DFT results

| crystal | space group | system | method | theoretical direct gap E_g,dir [eV] |
|---|---|---|---|---|
| Sr2TiSnO6 | P4/mmm | - | AM05 | 2.332 |
| ordered MoS0.5SeTe0.5 | Pm | ε_[010] = -1%, uniaxial | GW (G0W0@PBE) | 1.397 |